First-principles data

| Crystal | System | Method | Remark | Result |
|---|---|---|---|---|
| hydroxylated monoclinic ZrO2(-111), with 4.5 bridging OH per nm² | C atom (bonded to 2 H, N and C; one of 4 alike) of intact adsorbed Hf(NEtMe)4, coverage 0.75 per nm² | r2SCAN ΔSCF on r2SCAN+rVV10 geometries | not checked against measurements; at best metastable, as a reacted form is lower; a bond of the surface opens | carbon 1s core-electron binding energy shift (ΔCEBE) from C bonded to 2 H, N and C in gaseous tetrakis(ethylmethylamino)hafnium -1.17 eV; C 1s ΔBE (initial state) relative to C bonded to N, C and 2 H in gaseous tetrakis(ethylmethylamino)hafnium 0.01 eV; ΔBE_FS of C 1s relative to C bonded to 2 H, N and C in gaseous Hf(NEtMe)4 -1.18 eV |
| clean p(2×2)-reconstructed Si<sub>0.5</sub>Ge<sub>0.5</sub>(100) surface with asymmetric dimers | C atom (bonded to H, 2 C and Ru; one of 8 alike) of intact adsorbed RuCp2, coverage 0.82 per nm² | PBEsol ΔSCF on r2SCAN+rVV10 geometries | not checked against measurements; one random arrangement of the alloy; partly dissociated, with a bond stretched by over 18%; less sure, as electrons probably drifted into a level that the hole pulls down | core-level C 1s binding-energy shift (relative to C bonded to H, 2 C and Ru in gaseous RuCp2) -0.15 eV |
| bare W(110) | C atom (bonded to 2 H and 2 C, and to W of the surface) of intact adsorbed butanal, coverage 0.88 per nm² | PBEsol ΔSCF on r2SCAN+rVV10 geometries | not checked against measurements | core-level C 1s binding-energy shift (relative to C bonded to 2 H and 2 C in gaseous butanal, 1.50 and 1.52 Å from its heavy neighbours, after adding the adsorbate-free surface's work function) -1.09 eV |
| hydroxylated (-111) surface of monoclinic HfO<sub>2</sub> with 2.3 terminal and 2.3 bridging OH groups per nm² | C atom (bonded to 2 H, O and C; one of 3 alike) of intact adsorbed (3-aminopropyl)triethoxysilane, coverage 0.76 per nm² | PBEsol ΔSCF on r2SCAN+rVV10 geometries | not checked against measurements; partly dissociated, with a bond stretched by over 18%; a bond of the surface opens | core-level C 1s binding-energy shift (relative to C bonded to 2 H, O and C in gaseous APTES) -0.65 eV |
| clean NiSi(010) (Pnma setting, b the shortest axis) | C atom (bonded to H, 2 C and Ru, and to Ni of the surface) of intact adsorbed Ru(EtCp)2, coverage 0.44 per nm² | PBEsol ΔSCF on r2SCAN+rVV10 geometries | not checked against measurements; the thin slab distorts; the surface is metastable, as it has a lower form; partly dissociated, with a bond stretched by over 18% | ΔE<sub>B</sub>(C 1s) after adding the work function Φ of the adsorbate-free surface, relative to C bound to H, 2 C and Ru in gaseous (EtCp)2Ru (1.43, 1.43 and 2.18 Å from its non-H neighbors) -0.54 eV |
| amorphous InGaZnO<sub>4</sub> bearing 6.9 OH groups per square nanometer | C atom (in C4H11O3Si; bonded to 2 H, O and C; one of 2 alike) of the adsorbed product of the step O-Si(OEt)3* + H2O → O-Si(OH)(OEt)2* + EtOH (earlier: Si(OEt)4 binds at O-H and loses OEt as EtOH), coverage 0.86 per nm² | PBEsol ΔSCF on r2SCAN+rVV10 geometries | not checked against measurements; one small patch, and a learned potential made the glass; the surface is metastable, as it has a lower form; the product may have lower forms | C 1s binding energy shift relative to gas-phase Si(OC2H5)4 (C bonded to 2 H, O and C) -1.17 eV |
| TiO<sub>2</sub>(001) (anatase, hydroxylated, terminal OH at 4.7 nm⁻²) | C atom (bonded to 3 H and O; one of 3 alike) of intact adsorbed Si(nPr)(OMe)3, coverage 0.78 per nm² | r2SCAN ΔSCF on r2SCAN+rVV10 geometries | not checked against measurements; the real surface's full reconstruction is left out | core-level C 1s binding-energy shift (relative to C bonded to 3 H and O in gaseous Si(nPr)(OMe)3, a mean over 3 such atoms) -0.19 eV; initial-state part of the C 1s shift (relative to C bonded to 3 H and O in gaseous Si(nPr)(OMe)3, a mean over 3 such atoms) 1.03 eV; final-state (screening) part of the C 1s shift (relative to C bonded to 3 H and O in gaseous Si(nPr)(OMe)3, a mean over 3 such atoms) -1.22 eV |
| bare (111) face of Cu<sub>2</sub>O | C atom (bonded to H, N and C; one of 2 alike) of intact adsorbed pyridine, coverage 0.81 per nm² | PBEsol ΔSCF on r2SCAN+rVV10 geometries | not checked against measurements; another termination may be more stable; the surface is metastable, as it has a lower form; includes a rearrangement of the slab; less sure, as electrons probably drifted into a level that the hole pulls down | C 1s CLS vs. C bound to H, N and another C in gas-phase C5H5N -0.17 eV |
| nitrided SiO<sub>2</sub> film on a 4H-SiC(11-20) substrate | C atom (bonded to 1 C at 1.58 Å and 3 Si at 1.91 to 1.93 Å; bonded to the added C; 2.1 Å into the 4H-SiC from the interface) at C on Si's site (charge 0; 0.9 Å into the 4H-SiC from the interface) in a stack | r2SCAN ΔSCF on HSE06 geometries | atoms' shifts narrowly missed their lab check; one small model of the interface | C 1s core-level shift (CLS) referenced to the same atom in the defect-free cell 0.60 eV |
| low-cristobalite SiO<sub>2</sub> (101) facet terminated by single silanols at 4.9/nm² | C atom (in a molecule with no bond to the surface; bonded to 3 H and Si) of intact adsorbed SiMe(OMe)3, coverage 0.61 per nm² | r2SCAN ΔSCF on r2SCAN+rVV10 geometries | not checked against measurements | core-level C 1s binding-energy shift (relative to C bonded to 3 H and Si in gaseous SiMe(OMe)3) 0.83 eV; initial-state part of the C 1s shift (relative to C bonded to 3 H and Si in gaseous SiMe(OMe)3) 1.37 eV; final-state (screening) part of the C 1s shift (relative to C bonded to 3 H and Si in gaseous SiMe(OMe)3) -0.54 eV |
| bare MgO(100) | C atom (bonded to O and Co; one of 2 alike) of intact adsorbed CoCp(CO)2, coverage 0.71 per nm² | PBEsol ΔSCF on r2SCAN+rVV10 geometries | not checked against measurements; less sure, as electrons probably drifted into a level that the hole pulls down | core-level C 1s binding-energy shift (relative to C bonded to O and Co in gaseous CoCp(CO)2) -0.40 eV |
| (0001)-oriented α-Al<sub>2</sub>O<sub>3</sub> with its surface hydroxylated to 15.3 bridging OH per nm² | C atom (in C5HF6O2, which has no bond to the surface; bonded to O and 2 C; one of 2 alike) of reacted hexafluoroacetylacetone (enol) (split into C5HF6O2 (with no bond to the surface) and H (on O)), coverage 0.73 per nm² | HSE06 ΔSCF on r2SCAN+rVV10 geometries | not checked against measurements; other products may be lower; less sure, as electrons probably drifted into a level that the hole pulls down | core-level C 1s binding-energy shift (relative to C bonded to O and 2 C in gaseous Hhfac, a mean over 2 such atoms) -2.75 eV |
| Ta(110) (clean surface) | C atom (in C6H18HfN3; bonded to 3 H and N; C-N 1.44 Å) of the adsorbed product of the step Hf(NMe2)4 → Hf(NMe2)3* + NMe2*, coverage 0.81 per nm² | RPBE ΔSCF on r2SCAN+rVV10 geometries | not checked against measurements; the product may have lower forms; the hole is probably overscreened in this small cell; a charge-transfer final state, so the main line may lie higher | core-level C 1s binding-energy shift (relative to C bonded to 3 H and N in gaseous Hf(NMe2)4, a mean over 8 such atoms, after adding the adsorbate-free surface's work function) -0.43 eV |
| hydroxylated wurtzite ZnO(0001), with 5.6 bridging OH per nm² | C atom (bonded to H, O and 2 C) of intact adsorbed iPrOH, coverage 0.92 per nm² | r2SCAN ΔSCF on r2SCAN+rVV10 geometries | not checked against measurements; the slab has an unscreened polarization field; at best metastable, as a reacted form is lower; a bond of the surface opens | C 1s CLS vs. gaseous iPrOH (C bonded to H, O and 2 C) -2.17 eV; initial-state part of the C 1s shift (relative to C bonded to H, O and 2 C in gaseous iPrOH) -0.72 eV; final-state (screening) part of the C 1s shift (relative to C bonded to H, O and 2 C in gaseous iPrOH) -1.45 eV |
| bare Mo(110) | C atom (bonded to H and 2 C, and to 2 Mo of the surface; one of 3 alike) of intact adsorbed HfCp(NMe2)3, coverage 0.89 per nm² | PBEsol ΔSCF on r2SCAN+rVV10 geometries | not checked against measurements; partly dissociated, with a bond stretched by over 18% | core-level C 1s binding-energy shift (relative to C bonded to H, 2 C and Hf in gaseous HfCp(NMe2)3, after adding the adsorbate-free surface's work function) -0.96 eV |
| Cu(111) (clean surface) | C atom (bonded to 3 H and As; one of 3 alike) of intact adsorbed AsMe3, coverage 1.14 per nm² | r2SCAN ΔSCF on r2SCAN+rVV10 geometries | not checked against measurements; the hole is probably overscreened in this small cell | core-level C 1s binding-energy shift (relative to C bonded to 3 H and As in gaseous AsMe3, after adding the adsorbate-free surface's work function) -0.49 eV; final-state (screening) part of the C 1s shift (relative to C bonded to 3 H and As in gaseous AsMe3, after adding the adsorbate-free surface's work function) -2.05 eV |